Computed values

| crystal | system | theory | remark | distance from Al to its nearest bonded O neighbour [Å] | longest Al–O bond [Å] | r(Al_surf–F_ads) [Å] |
|---|---|---|---|---|---|---|
| amorphous Al2O3 with 7.2 F atoms/nm² | surface Al atom (bonded to 3 O, and to F of the adsorbate; 2.8 Å below the adsorbate-free surface's top heavy atom) beside reacted XeF2 (split into Xe (with no bond to the surface) and 2 × F (on Al)), at a coverage of 0.90/nm² | r2SCAN+rVV10 | one small patch, and a learned potential made the glass; the surface is metastable, as it has a lower form; other products may be lower | 1.71 | 1.82 | 1.76 |